Calculated properties

r2SCAN, from the optical spectrum gives SrMg3Ga2 [P6/mmm] an intraband plasma frequency of 5.39 eV.